Simulation summary

HSE06 with spin–orbit coupling run on ordered Mg0.5Hg0.5Se (No. 156), holes finished: Seebeck coefficient α for a doping density of 1e+18/cm³ at 900 K = 639 μV K⁻¹, Seebeck coefficient α for a doping density of 1e+19/cm³ at 900 K = 455 μV K⁻¹, Seebeck coefficient α for a doping density of 1e+20/cm³ at 900 K = 267 μV K⁻¹, Seebeck coefficient α for a doping density of 1e+21/cm³ at 900 K = 114 μV K⁻¹
r2SCAN with spin–orbit coupling run on LiBaP (P63/mmc), holes finished: Seebeck coefficient α for a doping density of 1e+18/cm³ at 600 K = 592 μV K⁻¹, Seebeck coefficient α for a doping density of 1e+19/cm³ at 600 K = 397 μV K⁻¹, Seebeck coefficient α for a doping density of 1e+20/cm³ at 600 K = 218 μV K⁻¹, Seebeck coefficient α for a doping density of 1e+21/cm³ at 600 K = 96 μV K⁻¹
r²SCAN run on SrSnSiO5 (No. 15) finished: dNN(Si–O) = 1.64 Å, dNN(Sn–O) = 1.95 Å, dNN(Sr–O) = 2.37 Å
HSE06 with spin–orbit coupling run on IrSbTe (No. 198), electrons in the conduction band finished: Seebeck coefficient α for a doping density of 1e+18/cm³ at 900 K = -628 μV K⁻¹, Seebeck coefficient α for a doping density of 1e+19/cm³ at 900 K = -453 μV K⁻¹, Seebeck coefficient α for a doping density of 1e+20/cm³ at 900 K = -266 μV K⁻¹, Seebeck coefficient α for a doping density of 1e+21/cm³ at 900 K = -141 μV K⁻¹
r²SCAN run on MgZrWO6 (P42nm) (remark: signs depend on the cell's orientation) finished: second-order NLO tensor element d33 = 6.54 pm/V, second-order NLO tensor element d31 = -0.90 pm/V
r2SCAN+U run on NiV(PO4)2 (P21/m) (remark: without LO-TO splitting) finished: highest phonon wavenumber at q = 0 (without LO–TO splitting) = 1258 1/cm
r2SCAN+U run on BaMn2O3 (No. 71) finished: mean on-site force constant Φii of Ba = 96 N/m, mean on-site force constant Φii of Mn = 148 N/m, mean on-site force constant Φii of O = 120 N/m
r²SCAN run on defect chalcopyrite HgAl2Se4 (No. 82) finished: Raman shift of the strongest line = 133 1/cm, area percentage of the strongest Raman peak = 55, scattering efficiency of the strongest Raman line = 2200 ×10⁻⁹ per cm per sr, sum of the scattering efficiencies of all Raman lines = 4100 ×10⁻⁹ per cm per sr, directionally averaged high-frequency permittivity = 6.36
r²SCAN run on Sr2RuH6 (Fm-3m) finished: formation energy relative to the convex hull = 0.0 meV/atom, atomisation energy per atom = 3.36 eV atom⁻¹, density ρ = 4.29 g/cm3; vs experiment: density 4.25 g/cm³ (fluorite-type metal lattice)
r2SCAN+U run on Sr2YCu2FeO7 (Ima2) (remark: without LO-TO splitting) finished: highest phonon wavenumber at q = 0 (without LO–TO splitting) = 658 1/cm
r2SCAN+rVV10 run on RhSF (P3m1) finished: mean on-site force constant Φii of Rh = 335 N/m, mean on-site force constant Φii of S = 254 N/m, mean on-site force constant Φii of F = 83 N/m
r2SCAN+rVV10 run on YAlC (No. 63) finished: slope of ω(P) for the highest-energy phonon = 6.7 cm-1/GPa, Grüneisen constant of the highest-frequency vibration = 1.17, minimum mode Grüneisen parameter γ_min (ω ≥ 50 cm-1) = 0.58, bulk modulus B = 105 GPa